Simulation summary

HfS2 (P-3m1) with P on 1.04% of the S sites (3.1×10²⁰ cm⁻³) (ordered uncharged dopants in a bulk layered crystal, r2SCAN+rVV10-optimized lattice of the undoped material, spin-orbit effects ignored) was studied in LAK on r²SCAN+rVV10 geometries (remark: not checked against measurements), where its calculated mean energy of the minority-spin P p level in the gap (above the valence band edge) equals 0.65 eV, its calculated bottom of the minority-spin P p level in the gap (above the valence band edge) equals 0.63 eV, its calculated top of the minority-spin P p level in the gap (above the valence band edge) equals 0.67 eV, its filling of the minority-spin P p level in the gap equals 0.0 % and its share on P of the minority-spin P p level in the gap equals 35 %.